First-principles data

hexagonal YH3O3 (space group P6_3/m, #176), Ba incorporated on the Y sublattice, substitution level 1/4 | vdW-DF-cx (remark: doubtful: the moment doesn't fit the electron count, so bands are partly filled on this k-mesh) | net spin moment of the cell 0.709 μB | largest spin moment on one atom 0.070 μB
Si2CN4 (space group Aea2, #41), Ni incorporated on the Si sublattice, 25% Ni-doped | MS1 (remark: doubtful: the moment doesn't fit the electron count, so bands are partly filled on this k-mesh) | net spin moment of the cell 3.124 μB | largest spin moment on one atom 1.772 μB
Hf3Sn2S2Se8 (space group P-3m1, #164), neutral Se-site vacancy (site 3 of 4), 45-atom host supercell | rVV10 (remark: doubtful) | net spin moment of the cell 0.209 μB | largest spin moment on one atom 0.033 μB
KNaSmTaO5 (space group P4/nmm, #129), Ag incorporated on the Na sublattice, substitution level 1/4 | TASK | net spin moment of the cell 20 μB | largest spin moment on one atom 4.897 μB
Li2MgI4 (space group Cmmm, #65), Te incorporated on the I sublattice (5-fold site), substitution level 1/16 | SCAN | net spin moment of the cell 1 μB | largest spin moment on one atom 0.398 μB
Ni2Mo3O8 (space group P6_3mc, #186), neutral Mo-site vacancy, 26-atom host supercell | GGA-PBEsol (remark: doubtful: the moment doesn't fit the electron count, so bands are partly filled on this k-mesh) | net spin moment of the cell 6.15 μB | largest spin moment on one atom 1.368 μB
Cs3RhF6 (space group R-3, #148), neutral Rh self-interstitial, 30-atom host supercell | WC | net spin moment of the cell 1 μB | largest spin moment on one atom 0.889 μB
HgCoC4N4S4 (space group I-4), B substituting for C, 25% B | r²SCAN | net spin moment of the cell 4 μB | largest spin moment on one atom 2.659 μB
ordered Ge0.5Si0.5O2 (space group P2_1/c, #14), neutral Ge-site vacancy, 36-atom host supercell | rSCAN | net spin moment of the cell 4 μB | largest spin moment on one atom 0.598 μB
LiNbO3-type ZnSnO3, Na incorporated on the Sn sublattice, 25% Na-doped | PBEsol+SOC | net spin moment of the cell 2.999 μB | largest spin moment on one atom 0.395 μB | largest orbital moment on one atom, in size 0.011 μB
PtPdS4 (space group C2/m, #12), Cl incorporated on the S sublattice (next to 2 Pd and 1 Pt), substitution level 1/24 | r2SCAN+D3(BJ) | net spin moment of the cell 1 μB | largest spin moment on one atom 0.187 μB
YSc6InN8 (space group R3m, #160), neutral Sc-site vacancy (site 4 of 6), 48-atom host supercell | BEEF-vdW (remark: doubtful: the moment doesn't fit the electron count, so bands are partly filled on this k-mesh) | net spin moment of the cell 2.047 μB | largest spin moment on one atom 0.270 μB
cubic Y2O3 (space group Ia-3), Ru substituting for Y (site 1 of 2), 1 in 16 | LAK | net spin moment of the cell 1 μB | largest spin moment on one atom 0.853 μB
hexagonal BaTiO3, Sb incorporated on the Ti sublattice (site 1 of 2), substitution level 1/6 | PBEsol+SOC (remark: doubtful) | net spin moment of the cell 0.201 μB | largest spin moment on one atom 0.103 μB | largest orbital moment on one atom, in size 0.002 μB
MnCr2S4 (space group P-1), neutral Mn interstitial, 28-atom cell | v2-sregTM | net spin moment of the cell 2.978 μB | largest spin moment on one atom 3.910 μB
MgZn3SSe3 (space group Cm), Au substituting for Mg, 1 in 4 | mBEEF (remark: doubtful: the moment doesn't fit the electron count, so bands are partly filled on this k-mesh) | net spin moment of the cell 0.554 μB | largest spin moment on one atom 0.144 μB